DFT results

HfZrO₄ (hafnium zirconium oxide) (P-1), gadolinium-on-hafnium substitution, an ordered alloy, in the growth that favours it most, with chemical potentials relative to the elements of -7.92 eV for Gd and -9.21 eV for Hf by r²SCAN with HSE06 band edges (remark: the guest's 4f shell is frozen; not checked against measurements) → defect formation energy ΔHD,q (q = +1, EF = EV) 1.42 eV
tetragonal MgZnSe₂ (magnesium zinc selenide) (P-4m2), strontium-on-magnesium substitution, an ordered alloy, in the growth that favours it most, with chemical potentials relative to the elements of -3.08 eV for Sr and -1.29 eV for Mg by r²SCAN+rVV10 with HSE06 band edges + a polaron self-interaction correction (remark: not converged with the cell's size; not checked against measurements) → defect formation energy ΔHD,q (q = +1, EF = EV) 1.31 eV